First-principles data

Sr2HfZrO6 [I4/m] by DFT-PBE (remark: doubtful: the cell and its end members may not have kept one structure) → energy of mixing from SrZrO3 and SrHfO3 in the I4/mcm structure 0.105 meV/atom